## near-interface N dangling bond with mixed back bonds (two Si, one Ga) for Si3N4 on polar-oriented Al0.25Ga0.75N, 1.4 Å into the amorphous Si3N4 from interface 1, the metal face, (0001), of Al0.25Ga0.75N against Si3N4
DFT-HSE06 results
remark: one site in one model; shallow levels aren't counted
most stable defect charge state with the Fermi energy at the valence-band maximum of Al0.25Ga0.75N: 0.00 e
stable charge state at the CBM of Al0.25Ga0.75N: -1 e

## ZrSiO4 (space group I41/amd), vacancy of O, charge -1, spin 1/2, about Cs symmetry, nucleus: O with 1 Si at 1.63 Å and 2 Zr at 2.14 to 2.26 Å, 3.98 Å from the atom with the most spin, mean of 2 alike
DFT-HSE06 results
¹⁷O HFC principal value A_ii (lowest in magnitude): -5.05 MHz
intermediate-magnitude principal value of the ¹⁷O hyperfine tensor: -5.15 MHz
principal component of A(¹⁷O) with the largest absolute value: -7.23 MHz
core-polarisation term of the isotropic ¹⁷O HFCC: 0.30 MHz

## elementary step cyclo[CH(O)CHCHCHCHCH]* → cyclo[CCHCHCH(O)CHCH]* + H* on the Mo(110) surface
RPBE//rev-vdW-DF2 results
remark: not checked against measurements
surface reaction energy ΔE, each adsorbate in its own cell: 0.14 eV

## borosilicate glass (BSG) with 4 B atoms per 15 Si atoms (Si30B8O72 cell), reaction B-O + H2O → B-OH + H-O of one molecule with one B-O bond, at a single typical bond 1.36 Å long, where the attacked boron has 3 B–O bonds and the leaving oxygen has 1 O–B and 1 O–Si bonds 150° apart
r2SCAN+rVV10 results
remark: barely checked against measurements; the glass is a bond-switching model; probably about 0.2 eV too low, to judge by coupled cluster on molecules
energy of the transition state with respect to the separated reactants (free molecule and glass): 0.57 eV
barrier to reaction from the molecule's energetically most favourable state beside the bond: 1.13 eV

## free pair of neutral scandium and lutetium atoms, lowest-energy electronic solution found, classical scattering integral over the repulsive part of the pair potential, energy as E_CM
scalar-relativistic PBE0 results
remark: not checked against measurements
MTCS at 100 eV: 4.13 Å²
MTCS at 300 eV: 2.58 Å²
MTCS at 1000 eV: 1.43 Å²
MTCS at 3000 eV: 0.754 Å²

## TaN (space group Fm-3m), under uniaxial tension along [111], all other stress components relaxed
DFT-r2SCAN results
remark: in r2SCAN the structure is unstable, or nearly so, even before it's strained
transverse strain ε_[1-10] under an applied tensile strain of 30%: -7.8 %
transverse strain ε_[1-10] under an applied tensile strain of 32.5%: -8.0 %
transverse strain ε_[1-10] under an applied tensile strain of 35%: -8.2 %
transverse strain ε_[1-10] under an applied tensile strain of 37.5%: -8.2 %
transverse strain ε_[1-10] under an applied tensile strain of 40%: -8.3 %
transverse strain ε_[1-10] under an applied tensile strain of 42.5%: -8.4 %

## AlH2(OH) → AlH(OH) + H (gas phase)
CCSD(T)//ωB97X-D3(BJ) results
remark: not checked against measurements
BDE(0 K): 3.60 eV

## the gas-phase reaction Si(CH3)3(N(CH3)2) + cyclo[OSiH2OSiH2] → Si(CH3)3(OSiH2OSiH2N(CH3)2), second reactant: a molecular model of a siloxane ring of two Si; surface modeled: silica
r2SCAN-D4//ωB97X-D3(BJ) results
remark: not checked against measurements
enthalpic barrier at 298 K from infinitely separated reactants along the singlet reaction path: 6.9 kJ mol⁻¹

## the reaction C2H6* → 2 CH3* on Si-terminated CoSi2(111)
RPBE//rev-vdW-DF2 results
remark: only an estimate, as no saddle converged
transition-state energy referenced to the vapour-phase reactant: 2.48 eV

## bare C54 TiSi2(001) surface, reaction Ru(EtCp)(NC4H4) → C11H12NRu* + H* (by C-H scission; Ru(EtCp)(NC4H4) = (ethylcyclopentadienyl)(pyrrolyl)ruthenium), cell footprint 1.57 nm²
optB88-vdW//r2SCAN+rVV10 results
remark: not checked against measurements; its electronic state is in doubt; other bonds change too; the slab has a lower form
energy of the adsorbed products relative to the separated reactants: -3.72 eV

## CH3CH(CH2)OH on W(110)
rev-vdW-DF2 results
Bader net charge Q_ads: -0.46 e
work function change upon adsorption at one adsorbate per 1.14 nm²: -0.99 eV
harmonic ν_max of the adsorbate: 3581 cm^-1

## an isolated pair of neutral Hf and Ir atoms, lowest electronic state found, the interaction energy over the bare nuclei's repulsion
scalar-relativistic r2SCAN results
remark: not checked against measurements
screening function at r = 1 Å: 0.00339

## free pair of neutral helium and lead atoms, collision: head-on, energy: CM frame, electronic state: lowest found
scalar-relativistic CCSD(T) results
remark: not checked against measurements; lacks spin-orbit coupling, which matters here
apsis of the collision at 1 eV: 1.832 Å
apsis of the collision at 3 eV: 1.552 Å
apsis of the collision at 10 eV: 1.248 Å
apsis of the collision at 30 eV: 0.984 Å
apsis of the collision at 100 eV: 0.709 Å

## Ti5Si3 (space group P6_3/mcm), Co_i migration
DFT-r2SCAN results
magnetic moment of Co at the transition state: 0.56 μB
relaxation volume at the saddle point: 10.2 Å^3
nearest cobalt-titanium distance at the transition state: 2.23 Å
nearest cobalt-silicon distance at the transition state: 2.64 Å

## hydrogen interstitial (H_i) in a-In-Ga-Zn-O with In:Ga:Zn = 2:2:1, independent structural model 2 with 168 atoms
HSE06 (relaxed in HSE06) results
remark: a learned potential made the glass; the activation energy is too high, to judge by measurements
long-range E_m from the lowest-energy site in the +1 charge state: 1.61 eV

## fluorinated α-Al2O3(0001), θ(F) = 15.3 nm⁻², ligand transfer F* + AlCl(CH3)2 → Cl* + AlF(CH3)2, which hands Cl to a top Al atom (originally bonded to 3 O and 3 F; already with 1 Cl in place of as many F), simulation cell with a 1.37 nm² cross-section parallel to the surface
transition-state theory on HSE06-D3(BJ)//r2SCAN+rVV10 results
remark: r2SCAN+rVV10 missed its lab check on barriers; a lower path may exist; a surface atom is also pulled from its site; the products lie above the transition state
log10(rate/s⁻¹) per free site, from the gas at 1 Torr and 150 °C: -12.7
log10(rate/s⁻¹) per free site, from the gas at 1 Torr and 250 °C: -10.3
log10(rate/s⁻¹) per free site, from the gas at 1 Torr and 350 °C: -8.6
log10 of the rate constant (s⁻¹) from the adsorbed state at 150 °C: -5.8
log10 of the rate constant (s⁻¹) from the adsorbed state at 250 °C: -2.5
log10 of the rate constant (s⁻¹) from the adsorbed state at 350 °C: -0.2

## gas-phase dissociation TiCp(OMe)3 → Ti(OMe)3 + Cp
ωB97M-V//ωB97X-D3(BJ) results
remark: not checked against measurements
BDE(0 K): 2.83 eV

## wurtzite ZnO (space group P6_3mc), S dopant on an O site paired with a Li dopant on a Zn site (SO–LiZn), charge -1, atom: Li with 3 O at 1.93 to 1.94 Å and 1 S at 2.27 Å, part of the defect
PBEsol ΔSCF on r2SCAN geometries results
remark: such values missed their lab check, which had only other elements
Li 1s core-level binding energy shift relative to substitutional Li on the Zn site in charge state -1: -0.10 eV

## bare Si(100), with buckled dimers (p(2×2)), Si atom (in H8NSi3; bonded to 2 H and N, and to Si of the surface) of reacted trisilylamine (split into H8NSi3 (on Si) and H (on Si)), coverage 0.85 per nm²
r2SCAN on r2SCAN+rVV10 geometries results
remark: other products may be lower
ground-state QTAIM charge of Si: 1.95 e
final-state Bader charge of Si, including the core-hole charge: 1.19 e
Bader electrons gained by the adsorbate upon core-hole creation (overestimates the charge transfer): 0.77

## one sulfur atom incorporated on the nickel sublattice of NiSi at 4.0 Å below the Ni/Si-terminated (111) face, lattice constants ordered b < a < c
RPBE on rescaled rev-vdW-DF2 geometries results
remark: the same calculation in rev-vdW-DF2 missed its lab check on pure metals
E_sub (S vs. H2S(g) − H2(g), Ni vs. FM solid Ni): 3.36 eV

## Y-doped wurtzite Al0.75Sc0.25N with Y on 16.7% of cation sites, (0001) film, equibiaxial strain 0%, one SQS realization, cell contents Al28Sc12Y8N48
HSE06 on r2SCAN+rVV10 geometries results
remark: this method missed its lab check
calculated bandgap energy (counting any defect levels): 4.17 eV

## amorphous InGaZnO4 (cooled at 270 K/ps), O atom (bonded to 1 In and 3 Zn; 3.04 Å from the defect) at an O vacancy (charge 0; the missing O was bonded to 1 In, 2 Ga and 1 Zn; nearest metals In at 1.2 Å, Ga at 1.7 Å, Ga at 2.3 Å, Zn at 2.6 Å and In at 3.6 Å)
DFT-r2SCAN results
remark: not checked against measurements; a learned potential made the glass; with the core hole its sign may differ
initial-state O 1s binding energy relative to the average for oxygen in the defect-free film: -0.16 eV
ΔE_B(O 1s, initial state) with respect to the same site in the defect-free cell: 0.19 eV

## amorphous SiO2 film surface with an areal OH density of 4.1/nm², reaction O-H* + Ru(EtCp)2 → O-Ru(EtCp)* + EtCpH (Ru(EtCp)2 = bis(ethylcyclopentadienyl)ruthenium) at a full inhibitor layer of bis(dimethylamino)dimethylsilane (bound by SiMe2(NMe2)2 + H* → SiC4H12N* + C2H7N; 2.1 per nm²), less one molecule per cell,, cell footprint 1.45 nm²
optB88-vdW//r2SCAN+rVV10 results
remark: not checked against measurements; one patch of a glass that a learned potential made; the reference layer relaxed to a lower form; the slab has a lower form
ΔE‡ relative to the separated reactants: 0.76 eV
reaction barrier from the adsorbed state: 2.06 eV
energy of the adsorbed products relative to the separated reactants: 0.15 eV
ΔE_rxn (separated reactants → separated products): 1.79 eV

## amorphous Si3N4 bearing 4.3 NH2 groups and 4.3 NH groups per square nanometer, C atom (in C6O6W; bonded to O and W; 1.7 Å above the adsorbate-free surface's top heavy atom; one of 4 alike) of reacted W(CO)6 (inserted into a surface Si-N bond), θ = 0.86 nm⁻²
PBEsol ΔSCF on r2SCAN+rVV10 geometries results
remark: its lab check passed, but had no case like this; one small patch, and a learned potential made the glass; the surface is metastable, as it has a lower form; other products may be lower
BE(C 1s) relative to E_vac of the surface prior to adsorption (single-line experimental calibration): 290.38 eV

## free pair of neutral scandium and zinc atoms, zero of energy at infinitely separated atoms, lowest electronic state obtained
scalar-relativistic r2SCAN results
remark: not checked against measurements
energy relative to the separated atoms at R = 1.1 Å: 55.70 eV
energy relative to the separated atoms at R = 1.2 Å: 36.56 eV
energy relative to the separated atoms at R = 1.3 Å: 24.39 eV
energy relative to the separated atoms at R = 1.4 Å: 16.53 eV
energy relative to the separated atoms at R = 1.5 Å: 11.35 eV
energy relative to the separated atoms at R = 1.6 Å: 7.809 eV

## CBrI⁻ + Br dissociation channel of electron attachment to an isolated CBr2I molecule
B2GP-PLYP-D3(BJ)//ωB97X-D3(BJ) results
remark: not checked against measurements
reaction threshold energy from thermochemistry at 0 K: 0.35 eV

## Zn(OCH2CF3)⁻ + Cl dissociation channel of electron attachment to an isolated ZnCl(OCH2CF3) molecule
PBE0-D3(BJ)//ωB97X-D3(BJ) results
remark: not checked against measurements
reaction threshold energy from thermochemistry at 0 K: 2.36 eV

## the gas-phase reaction TiH3 → TiH2 + H
PBE0-D3(BJ) results
initial-state Ti-H bond length for the ligand that is lost: 1.731 Å
total Wiberg-Mayer bond order to the leaving ligand: 0.86
relaxed bond stiffness (inverse compliance) of the bond being cleaved: 162 N/m
Bader charge of the leaving ligand in the reactant: -0.55 e
electronic dissociation energy to frozen fragments: 250 kJ mol⁻¹

## 4H-SiC, H in an interstitial position paired with a Si vacancy (H_i–V_Si), 4H polytype, charge -2, spin 1/2, on the quasi-cubic site of Si, about C1 symmetry, nucleus: Si with 4 C at 1.84 to 1.90 Å, 1.84 Å from the atom with the most spin
r2SCAN on HSE06 geometries results
remark: the isotropic part lacks core polarization
Fermi-contact hyperfine coupling a for silicon-29: 30.2 MHz
²⁹Si anisotropic HFCC A_aniso (A∥ = A_iso + 2A_aniso): 1.23 MHz

## B–O hydrolysis by H2O(l) in borosilicate glass modeled as the B(OH)2–OSi(OH)3 cluster, pure water, 3 explicit water molecules added, via the associative pathway
ωB97M-V/C-PCM//B3LYP-D4 results
remark: this method missed its lab check
free energy of the pre-reaction complex with respect to the isolated reactants at 25 °C: 7.2 kJ mol⁻¹
G_rel of the 1st TS (forming B–O bond, 25 °C, zero at separated reactants): 36.6 kJ mol⁻¹
free energy of intermediate 1 (adduct) at 25 °C with respect to the separated reactants: 36.1 kJ mol⁻¹
ΔG(separated reactants → TS2) at 25 °C (H transfer): 50.0 kJ mol⁻¹
free energy of intermediate 2 (an adduct) with respect to the isolated reactants at 25 °C: 48.0 kJ mol⁻¹
Gibbs free energy change from the isolated reactants to the third transition state (coupled B-O cleavage and H transfer) at 25 °C: 59.0 kJ mol⁻¹

## bare Co(0001) surface, Hf atom (bonded to 4 Cl, and to 3 Co of the surface) of intact adsorbed HfCl4, θ = 1.19 nm⁻²
PBEsol ΔSCF on r2SCAN+rVV10 geometries results
remark: not checked against measurements; about the mean of a spin-split line; less sure for a transition metal in a compound
ΔE_B(Hf 4f7/2) relative to Hf bound to 4 Cl in HfCl4(g), with the adsorbate-free work function φ added to the Fermi-referenced E_B: -3.38 eV

## bare GaAs(110), etch step HF(g) → F (on 1 Ga) + H (on 1 As) (HF splitting its H-F bond, starting over Ga and As), 1.35 nm² cell
r2SCAN+rVV10 results
remark: its k-points omit Γ, so the gap may be too wide
E_HOMO (slab, before reaction, vs. vacuum): -5.55 eV
energy of the lowest unoccupied state of the initial slab, referenced to vacuum: -3.87 eV